Within MEAM (force field), the Ni-Fe compound NiFe [Cmmm, No. 65] (remark: without LO-TO splitting) is found to have a highest phonon wavenumber at q = 0 (without LO–TO splitting) of 272 cm^-1. NaAlH4 [Cmcm] (on the lattice of NaGaH4) was studied in GAM, where its lowest optical phonon frequency at Γ (imaginary shown as negative) equals 53.15 cm^-1, its mean high-frequency relative permittivity equals 2.591 and its long-wavelength index of refraction (isotropic average) equals 1.610. palladium antimonide (PdSb2) [Pnnm, No. 58] was studied in WC, where its B0 equals 99 GPa. Within HISS, the Nb-Ta-Mo compound NbTa2Mo [F-43m, No. 216] is found to have a V/N of 17.2 Å³/atom. Within HSE06, Ag2SbS3 [Imm2, No. 44] (remark: doubtful: it relaxed to a cell whose proportions differ from the given one's by over 8%) is found to have a mean density of states in a window of roughly ±0.2 eV centred on EF of 0.073 states/eV per atom, a Voigt–Reuss–Hill shear modulus of 14.86 GPa, a VRH Young's modulus of 39.94 GPa, a Voigt-Reuss-Hill Poisson ratio ν_VRH of 0.344, a polycrystalline longitudinal elastic wave velocity vl of 3.599 km/s and a speed of sound (shear waves, polycrystal) of 1.755 km/s. Within MACE-MPA-0 (machine-learned potential), the Hf-Zr-Mo-Co compound HfZrMoCo [P4mm, No. 99] (on the lattice of HfZrMoRh) is found to have a lowest optical phonon frequency at Γ (imaginary shown as negative) of 77.84 cm^-1. Within PBEsol, TiSi3C4 [P3m1] is found to have a computed direct band gap of 1.335 eV. the Ni-Cu-Ga compound Ni2CuGa [P4/mmm, No. 123] (+2.25% shear strain between [110] and [001]) was studied in WC, where its mean density of states in a window of roughly ±0.2 eV centred on EF equals 0.314 states/eV per atom. cesium thallium vanadium selenide (Cs2TlVSe4) [I-42m, No. 121] was studied in r2SCAN (remark: without LO-TO splitting), where its highest phonon wavenumber at q = 0 (without LO–TO splitting) equals 380 cm^-1. francium cesium silver fluoride (Fr2CsAgF6) [Fm-3m, No. 225] was studied in HSE06 (remark: doubtful: the run may have ended in a false, metastable or unconverged electronic or spin state; without LO-TO splitting), where its highest phonon wavenumber at q = 0 (without LO–TO splitting) equals 364 cm^-1. Sc3InN4 [P4/mmm] (+0.5% uniaxial strain along [001]) was studied in r2SCAN, where its V/N equals 11.8 Å³/atom. the Pt-Cd-Ag compound PtCdAg2 [P4mm, No. 99] was studied in MACE-MPA-0 (machine-learned potential), where its B0 equals 97 GPa. magnesium zinc nitride (MgZn2N2) [P-3m1, No. 164] (+2% biaxial strain in the (0001) plane) was studied in sX-LDA, where its computed E_gap equals 1.13 eV. SiGe [R-3m, No. 166] (+1% biaxial strain in the (11-20) plane) was studied in HSE06, where its computed direct band gap equals 1.324 eV. Within PBEsol+DMFT, the Ca-Lu-Ru compound CaLu2Ru [P4/mmm, No. 123] is found to have a computed E_gap of 0.00 eV. Within r2SCAN, GaAl4N2P3 [I-4m2, No. 119] (+1.6% biaxial strain in the (001) plane) is found to have a strain energy per atom of 4.329 meV/atom and a mean in-plane normal stress in the tension-positive convention of 2.721 GPa. TiPtAl2 [P4/mmm] (on the lattice of TiNiAl2) was studied in PBEsol, where its ρ(300 K) equals 17.2 μΩ·cm. magnesium zinc oxide (Mg3ZnO4) [C2/m, No. 12] (-0.8% biaxial strain in the (010) plane) was studied in r2SCAN, where its longest O–neighbour distance in the first coordination sphere equals 2.134 Å and its strain along the (010) plane normal equals 0.426 %. Within HSE06, iridium nickel germanide (IrNi2Ge4) [R-3m, No. 166] is found to have a computed E_gap of 0.00 eV. CsRbNa2TiTe4 [P2, No. 3] was studied in r2SCAN, where its mass density equals 3.566 g/cc, its avg. NN distance rNN equals 3.000 Å, its length of lattice vector a equals 7.207 Å, its lattice parameter b equals 7.136 Å, its cell length c equals 8.138 Å and its conventional unit cell angle β equals 113.8 °. Within r2SCAN, yttrium palladium silicide (YPd5Si) [P4/mmm, No. 123] is found to have a ρ(300 K) of 6.2 μΩ·cm. Within rigid-ion Morse (force field), Al2ZnGeO6 [R3, No. 146] (remark: without LO-TO splitting) is found to have a highest phonon wavenumber at q = 0 (without LO–TO splitting) of 890 cm^-1. Within HSE06, AgCd2InS4 [I-42m] (at 3 GPa) is found to have a length of lattice vector a of 5.816 Å, a cell length c of 11.36 Å, a mass density of 4.976 g/cc, an avg. NN distance rNN of 2.472 Å, a shortest bond length from Ag to its first coordination sphere of 2.530 Å and a longest Ag–neighbour distance in the first coordination sphere of 2.530 Å. HfSi2C3 [P3m1, No. 156] was studied in HSE06, where its formation energy from the elements equals -0.09 eV/atom. CsKSeS [P3m1] was studied in PBEsol, where its formation energy from the elements equals -0.95 eV/atom. Within r2SCAN, CdRh2In [R-3m] (on the lattice of MnRh2In) is found to have an avg. NN distance rNN of 2.706 Å and an average of the 8 shortest interatomic distances from the Cd site of 2.707 Å. Within AM05+U, silver zinc mercury iodide (AgZnHgI5) [P1, No. 1] is found to have a directionally averaged hole effective mass (harmonic mean) of 0.852 m_e. strontium rhodium iridium germanide (SrRhIrGe2) [I-4m2, No. 119] was studied in r2SCAN, where its mean density of states in a window of roughly ±0.2 eV centred on EF equals 0.249 states/eV per atom, its ħω_p (directional average) equals 3.995 eV, its Drude plasma frequency for light polarized in the basal plane equals 3.412 eV, its c-axis unscreened plasma energy equals 4.959 eV, its mean ρ0 × λ over crystal directions equals 22.21 10⁻¹⁶ Ω m² and its resistivity–mean free path product in the basal plane equals 26.97 10⁻¹⁶ Ω m². Sc6O [P-31m] (-4.5% uniaxial strain along [0001], other dimensions held) was studied in r2SCAN, where its lowest optical phonon frequency at Γ (imaginary shown as negative) equals 163.1 cm^-1. Within r2SCAN, NiAs-type NbS (-1% uniaxial strain along [1-100]) is found to have a mean density of states in a window of roughly ±0.2 eV centred on EF of 0.645 states/eV per atom, a Fermi velocity averaged over the Fermi surface of 5.387 10⁵ m/s, a strain energy per atom of 0.773 meV/atom and a uniaxial normal stress (compression negative) of -1.649 GPa. CsHBrI [Pm, No. 6] was studied in evGW@r2SCAN, where its computed E_gap equals 7.10 eV. gallium aluminum arsenide (GaAl3As4) [P3m1, No. 156] was studied in r2SCAN, where its lowest optical phonon frequency at Γ (imaginary shown as negative) equals 56.63 cm^-1.